Calculated properties

B3LYP-D4/C-PCM run on the intermediate in the aqueous cleavage of the Si-Br bond of Si(SiH3)3-Br (a cluster model of silicon after a halogen's etch) by HF, 1 further explicit water, etchant at 1 mol/L, associative path; at this point: adduct finished: d(Si–Br) for the bond to the leaving group = 2.808 angstrom, Si–F bond distance (new bond) = 1.791 angstrom, angle between the newly formed bond and the leaving-group bond = 180 °